## In4AlPSb4 in R3m
PET-MAD-S 1.6 (machine-learned potential) results
remark: without LO-TO splitting
highest optical phonon frequency at Γ: 312 cm⁻¹

## NiCuTe in F-43m, (001) plane strained biaxially by -3%, remaining dimensions unchanged
HSE06 results
remark: without LO-TO splitting
highest optical phonon frequency at Γ: 251 cm⁻¹

## BaPb2Te3 in P-3m1, keeping the BaSn2Te3 lattice
PET-OMAD-S (machine-learned potential) results
remark: without LO-TO splitting
highest optical phonon frequency at Γ: 126 cm⁻¹

## MgHg3S4 in I-42m
PBEsol results
remark: without LO-TO splitting
highest optical phonon frequency at Γ: 336 cm⁻¹

## Sn2Pb2S2TeSe in Pm, under uniaxial strain of +2.4% in the [100] direction
r²SCAN+rVV10 results
remark: without LO-TO splitting
highest optical phonon frequency at Γ: 268 cm⁻¹

## In2Sb2S3Te3 in R-3m, keeping the Bi2Sb2S3Te3 lattice
r²SCAN+D3(BJ) results
remark: without LO-TO splitting
highest optical phonon frequency at Γ: 231 cm⁻¹

## Nb2CuC in R-3m, keeping the Nb2AuC lattice
HSE06 results
remark: without LO-TO splitting
highest optical phonon frequency at Γ: 642 cm⁻¹

## stannite Cu2CdSnS4 in I-42m, +2.4% uniaxial strain along [001], other dimensions held
PET-OMAD-S (machine-learned potential) results
remark: without LO-TO splitting
highest optical phonon frequency at Γ: 322 cm⁻¹